With LDA, we obtain for a (101)-oriented surface of tetragonal HgCu$_{2}$I$_{4}$ (16.7 Å film) an E$_{vac}$ − E$_{VBM}$ of 5.53 eV.